First-principles data

Calculations on amorphous Si51La30Zr19 oxynitride with 35% N with r²SCAN+rVV10 (remark: a learned potential made the glass; this method failed its lab check; its conductivities tend to be low) yield an Allen–Feldman thermal conductivity κAF at T = 100 K of 0.368 W m⁻¹ K⁻¹, an Allen–Feldman thermal conductivity κAF at T = 150 K of 0.505 W m⁻¹ K⁻¹, an Allen–Feldman thermal conductivity κAF at T = 200 K of 0.603 W m⁻¹ K⁻¹, an Allen–Feldman thermal conductivity κAF at T = 250 K of 0.674 W m⁻¹ K⁻¹, an Allen–Feldman thermal conductivity κAF at T = 400 K of 0.794 W m⁻¹ K⁻¹ and an Allen–Feldman thermal conductivity κAF at T = 500 K of 0.835 W m⁻¹ K⁻¹. With r²SCAN+rVV10, we obtain for glassy Ta₂O₅-Bi₂O₃-GeO₂ (31 mol% Bi₂O₃ and 23 mol% GeO₂, balance Ta₂O₅) (remark: a learned potential made the glass; this method failed its lab check; its conductivities tend to be low) an Allen–Feldman thermal conductivity κAF at T = 100 K of 0.309 W m⁻¹ K⁻¹, an Allen–Feldman thermal conductivity κAF at T = 150 K of 0.412 W m⁻¹ K⁻¹, an Allen–Feldman thermal conductivity κAF at T = 200 K of 0.487 W m⁻¹ K⁻¹, an Allen–Feldman thermal conductivity κAF at T = 250 K of 0.542 W m⁻¹ K⁻¹, an Allen–Feldman thermal conductivity κAF at T = 400 K of 0.635 W m⁻¹ K⁻¹ and an Allen–Feldman thermal conductivity κAF at T = 500 K of 0.665 W m⁻¹ K⁻¹.